Computed values

Compound; Space group; Theory; Result
BaLaPd2P2; C2/m; DFT-r2SCAN; density of states N(E) averaged over approximately E_F ± 0.4 eV 0.274 states/eV per atom
Fe3Pt2Pd; P4/mmm; DFT-HSE06; "density of states N(E) averaged over approximately E_F ± 0.4 eV 0.417 states/eV per atom; electron spin polarization in an energy window around E_F -56.95 %; largest single-site spin moment (m_max) 3.525 μ_B"
FePtNi10; C2/m; optB86b-vdW; "density of states N(E) averaged over approximately E_F ± 0.4 eV 1.314 states/eV per atom; electron spin polarization in an energy window around E_F -56.69 %; largest single-site spin moment (m_max) 2.891 μ_B"
Zr6Cr3Ir2Pt; Cmmm; BLYP; "density of states N(E) averaged over approximately E_F ± 0.4 eV 0.799 states/eV per atom; electron spin polarization in an energy window around E_F -38.16 %; largest single-site spin moment (m_max) 1.131 μ_B"
WSi2; Fmmm; r2SCAN+SOC; density of states N(E) averaged over approximately E_F ± 0.4 eV 0.101 states/eV per atom
Be2Pb2PAs3; C2; PBEsol+D3(BJ); density of states N(E) averaged over approximately E_F ± 0.4 eV 0.077 states/eV per atom
AlInTe2; Cm; vdW-DF3-opt1; density of states N(E) averaged over approximately E_F ± 0.4 eV 0.246 states/eV per atom
Ni2BiPTe2; Pm; rVV10; "density of states N(E) averaged over approximately E_F ± 0.4 eV 0.535 states/eV per atom; ω_max(Γ) of the simulation cell 292.2 1/cm; mixing enthalpy with respect to P3m1 NiPTe and P3m1 NiBiTe 3.048 meV/atom"